First-principles data

Crystal & Method & Remark & Result \\
\hline
Nb on N's site in free-standing monolayer h-BN & hybrid DFT (HSE06) & the same atoms are lower as another defect; depends on the cell's size; not checked against measurements & formation energy when neutral (from bcc Nb and N2 gas) 10.54 eV \\
Nb on Mo's site beside P on S's site in free-standing monolayer 2H-MoS$_2$ & rev-vdW-DF2 & a lower bound, as the guest's own compounds aren't counted; not checked against measurements & formation energy when neutral (Mo-rich, with Nb from bcc Nb and P from black P) 0.43 eV; formation energy when neutral (S-rich, with Nb from bcc Nb and P from black P) -0.91 eV \\
substitutional tantalum on the tungsten sublattice of an unsupported 2H-WSe$_2$ monolayer at 4% tensile biaxial strain & hybrid DFT (HSE06) & a lower bound, as the guest's own compounds aren't counted; not checked against measurements & defect formation energy in the neutral charge state, W-rich limit, bulk bcc Ta as the Ta reservoir -1.07 eV; defect formation energy in the neutral charge state, Se-rich limit, bulk bcc Ta as the Ta reservoir -2.87 eV \\